Calculated properties

[r2SCAN] Rh2AgSi(110) surface (space group P4/mmm), film thickness 8.1 Å: density of states within about 0.2 eV of the Fermi energy = 0.706 states/eV per atom
[LDA] Ni3Sn(100) surface (space group I4/mmm), film thickness 3.8 Å (remark: doubtful: the average over energy may be far from the value at the Fermi level itself, and can even change the other way): density of states within about 0.2 eV of the Fermi energy = 1.437 states/eV per atom
[HSEsol] Ir2CoNi(100) surface (space group I-4m2), film thickness 7.2 Å: density of states within about 0.2 eV of the Fermi energy = 0.450 states/eV per atom, spin polarisation near the Fermi level = -9.76 %, largest on-site spin moment = 2.224 μ_B
[HSE06] Y5PtAu4(101) surface (space group P4/mmm), film thickness 10.4 Å: density of states within about 0.2 eV of the Fermi energy = 0.477 states/eV per atom